| compound | space group | case | theory | remark | result |
|---|---|---|---|---|---|
| PbSn$_{2}$S$_{3}$ | P-3m1, trigonal | -1.5% uniaxial strain along [1-100] | r2SCAN meta-GGA | - | calculated electronic band gap 0.0 eV |
| Sc$_{2}$In$_{3}$YN$_{6}$ | P3m1, trigonal | - | DFT (PBEsol) | doubtful | harmonic average of the effective mass of holes over crystal directions 0.431 m₀ |
| ZrSnS$_{2}$Se$_{2}$ | P3m1, trigonal | -1.2% biaxial strain in the (0001) plane | GLLB-SC | - | effective mass of electrons 0.44 m₀ |
| LuBiO$_{4}$ | P2$_{1}$/c, monoclinic | +1% uniaxial strain along [001] | r2SCAN meta-GGA | - | total energy per atom referenced to zero strain 0.772 meV/atom; uniaxial stress (tension positive) 1.873 GPa |